Simulation summary

amorphous In2O3, O atom (bonded to 3 In at 2.05 to 2.14 Å), defect-free, quenched sample 6 by r²SCAN (remark: such values missed their lab check; a learned potential made the glass) → ¹⁷O quadrupole coupling C_Q (eQV_zz/h) 4.12 MHz, quadrupolar asymmetry 0.88
non-crystalline In–Ga–Zn oxide with [In]:[Ga]:[Zn] = 1:2:1, O atom (bonded to 3 In and 1 Ga; 3.51 Å from the defect) at an O vacancy with one H 3.5 Å away (charge -1; as H on metal; the missing O was bonded to 1 In and 2 Ga; the metals nearest to the vacant site are In at 1.5 Å, Ga at 1.7 Å, In at 2.6 Å, Ga at 2.9 Å and Ga at 3.2 Å) by r²SCAN (remark: such values missed their lab check; a learned potential made the glass; metals trap two of the electrons, and in HSE06 such forms are almost never as stable as charge +1) → ¹⁷O quadrupole coupling C_Q (eQV_zz/h) -2.87 MHz, quadrupolar asymmetry 0.76
a-Ga-Zn-O (cation ratio Ga:Zn = 2:1), O atom (bonded to 2 Ga and 1 Zn at 1.85 to 1.93 Å), sample 8, generated by quenching, no defect introduced by r²SCAN (remark: such values missed their lab check; a learned potential made the glass) → ¹⁷O quadrupole coupling C_Q (eQV_zz/h) 5.38 MHz, quadrupolar asymmetry 0.62
amorphous In-Ga oxide (In:Ga = 1:1), O atom (bonded to 2 In and 2 Ga; 3.99 Å from the defect) at an O vacancy (charge +2; the missing O was bonded to 4 In; nearest metals In at 2.1 Å, In at 2.2 Å, In at 2.2 Å, In at 2.2 Å and Ga at 3.4 Å) by LAK on r2SCAN geometries (remark: such values missed their lab check; a learned potential made the glass) → ¹⁷O quadrupole coupling C_Q (eQV_zz/h) -3.31 MHz
Ga2O3 with an amorphous structure, O atom (bonded to 4 Ga; to 3 Ga without the defect; 3.30 Å from the defect) at interstitial H (charge +1; as a hydroxyl; nearest metals Ga at 2.3 Å, Ga at 2.6 Å, Ga at 2.7 Å, Ga at 2.7 Å and Ga at 2.9 Å) by r²SCAN (remark: such values missed their lab check; a learned potential made the glass) → ¹⁷O quadrupole coupling C_Q (eQV_zz/h) -3.12 MHz, quadrupolar asymmetry 0.45
non-crystalline In–Ga–Zn oxide with [In]:[Ga]:[Zn] = 2:3:1, O atom (bonded to 3 In and 1 Ga; to 2 In and 1 Ga without the defect; 3.74 Å from the defect) at an O vacancy (charge 0; the missing O was bonded to 2 In, 1 Ga and 1 Zn; nearest metals Zn at 1.6 Å, Ga at 1.7 Å, In at 2.4 Å, In at 2.6 Å and In at 3.5 Å) by LAK on r2SCAN geometries (remark: such values missed their lab check; a learned potential made the glass) → ¹⁷O quadrupole coupling C_Q (eQV_zz/h) 3.72 MHz
non-crystalline In–Ga–Zn oxide with [In]:[Ga]:[Zn] = 1:4:1, O atom (bonded to 3 Ga at 1.80 to 2.08 Å), sample 7, generated by quenching, no defect introduced by HSE06 on r2SCAN geometries (remark: such values missed their lab check; a learned potential made the glass) → ¹⁷O quadrupole coupling C_Q (eQV_zz/h) 4.61 MHz
non-crystalline In–Ga–Zn oxide with [In]:[Ga]:[Zn] = 3:1:2, O atom (bonded to 2 In and 1 Ga; 3.80 Å from the defect) at an O vacancy holding one H (charge -1; as H on metal; the missing O was bonded to 1 In and 3 Zn; nearest metals Zn at 1.7 Å, Zn at 1.9 Å, In at 2.0 Å, Zn at 2.1 Å and Zn at 3.3 Å) by LAK on r2SCAN geometries (remark: such values missed their lab check; a learned potential made the glass; it may ionize in a larger cell; metals trap two of the electrons, and in HSE06 such forms are almost never as stable as charge +1) → ¹⁷O quadrupole coupling C_Q (eQV_zz/h) 4.25 MHz
amorphous In-Ga-Zn oxide (In:Ga:Zn = 2:1:2), O atom (bonded to 1 In and 2 Zn; 3.91 Å from the defect) at an O vacancy holding one H (charge -1; as H on metal; the missing O was bonded to 1 In, 1 Ga and 1 Zn; nearest metals Ga at 1.5 Å, Zn at 1.9 Å, In at 2.0 Å, Zn at 3.4 Å and Zn at 3.7 Å) by HSE06 on r2SCAN geometries (remark: such values missed their lab check; a learned potential made the glass; it may ionize in a larger cell; metals trap two of the electrons, and in HSE06 such forms are almost never as stable as charge +1) → ¹⁷O quadrupole coupling C_Q (eQV_zz/h) 4.06 MHz
a-In-Zn-O (cation ratio In:Zn = 2:1), O atom (bonded to 3 In and 1 Zn; 3.17 Å from the defect) at interstitial H (charge -1; as H on metal; nearest metals In at 1.9 Å, In at 1.9 Å, In at 2.5 Å, In at 3.1 Å and In at 3.4 Å) by HSE06 on r2SCAN geometries (remark: such values missed their lab check; a learned potential made the glass; the structure isn't a minimum in HSE06; usually not the lowest form at this charge; includes a lasting rearrangement of the glass; the sign means little, as η is near 1) → ¹⁷O quadrupole coupling C_Q (eQV_zz/h) 3.42 MHz
amorphous In-Ga-Zn oxide (In:Ga:Zn = 1:1:2), O atom (bonded to 1 Ga and 2 Zn; 2.93 Å from the defect) at an O vacancy with one H 3.1 Å away (charge -1; as H on metal; the missing O was bonded to 2 Ga and 1 Zn; the metals nearest to the vacant site are In at 1.8 Å, Zn at 2.1 Å, Ga at 2.7 Å, In at 3.0 Å and Ga at 3.1 Å) by r²SCAN (remark: such values missed their lab check; a learned potential made the glass; it may ionize in a larger cell; metals trap two of the electrons, and in HSE06 such forms are almost never as stable as charge +1; the sign means little, as η is near 1) → ¹⁷O quadrupole coupling C_Q (eQV_zz/h) -4.23 MHz, quadrupolar asymmetry 0.94
non-crystalline In–Ga–Zn oxide with [In]:[Ga]:[Zn] = 1:3:2, O atom (bonded to 1 In and 2 Ga at 1.85 to 2.15 Å), sample 6, generated by quenching, no defect introduced by r²SCAN (remark: such values missed their lab check; a learned potential made the glass) → ¹⁷O quadrupole coupling C_Q (eQV_zz/h) 4.90 MHz, quadrupolar asymmetry 0.69